germanium (Fd$\bar{3}$m), ordered alloy formed by replacing 1 out of every 2 Ge atoms with Si, neutral GeSi supercell, space group F$\bar{4}$3m, uniaxial tension along [111], all other stress components relaxed / r2SCAN / distance between the Ge-Si neighbours that the load stretches most (at 0% tensile strain) 2.402 Å / distance between the Ge-Si neighbours that the load stretches most (at 1% tensile strain) 2.417 Å / distance between the Ge-Si neighbours that the load stretches most (at 2.5% tensile strain) 2.441 Å / distance between the Ge-Si neighbours that the load stretches most (at 5% tensile strain) 2.487 Å / distance between the Ge-Si neighbours that the load stretches most (at 7.5% tensile strain) 2.537 Å / distance between the Ge-Si neighbours that the load stretches most (at 10% tensile strain) 2.593 Å